otherwise clean Si(001)-2×1, reaction Ga(C2H5)2* → GaC2H5* + H* + C2H4(g) (β-hydride elimination; the group's β H atom goes to a surface Si atom that is three or more bonds from its site) at the two atoms of one dimer (Si-Ga(C2H5)2 and Si-H), 2.36 nm² cell
functional: transition-state theory on r²SCAN+rVV10
remark: not checked against measurements; the surface rearranged as it relaxed
log10(k/s⁻¹) from the start of the reaction path at 400 °C: 10.0
log10(k/s⁻¹) from the start of the reaction path at 600 °C: 10.5
log10(k/s⁻¹) from the start of the reaction path at 800 °C: 10.9
log10(k/s⁻¹) from the start of the reaction path at 1000 °C: 11.2

alpha-cristobalite SiO₂ (101) surface, single silanol coverage 4.9 /nm², reaction O-H* + HfCp(NMe2)3 → O-Hf(NMe2)3* + CpH (first ligand exchange), surface supercell of 1.63 nm²
functional: transition-state theory on HSE06-D3(BJ)//r²SCAN+rVV10
remark: r2SCAN+rVV10 missed its lab check on barriers; a higher saddle may lie on the way
log10 of the surface reaction rate constant in s⁻¹, starting from the adsorbed state, at 100 °C: 2.1
log10 of the surface reaction rate constant in s⁻¹, starting from the adsorbed state, at 200 °C: 4.4
log10 of the surface reaction rate constant in s⁻¹, starting from the adsorbed state, at 300 °C: 5.9
log10 of the surface reaction rate constant in s⁻¹, starting from the adsorbed state, at 400 °C: 7.0

Si0.5Ge0.5(100)-(2×1), with one Cl on each dimer atom, etch step (*Ge)SiCl3 → *GeCl + SiCl2(g) (SiCl2 leaving; once the site has reacted with 2 Cl2), at the Si that starts bonded to Cl at 2.07, Cl at 2.07, Cl at 2.08, Cl at 2.69 and Ge at 2.55 Å, whose 2.07 Å bond breaks, whose 2.55 Å bond breaks, 1.22 nm² cell
functional: transition-state theory on RPBE//r²SCAN+rVV10
remark: r2SCAN+rVV10 missed its lab check on barriers; includes the strain of a crowded layer; one random arrangement of the alloy
log (base 10) of the elementary rate constant for barrier crossing, in 1/s, at a temperature of 25 °C: -1.0
log (base 10) of the elementary rate constant for barrier crossing, in 1/s, at a temperature of 250 °C: 5.2
log (base 10) of the elementary rate constant for barrier crossing, in 1/s, at a temperature of 600 °C: 8.4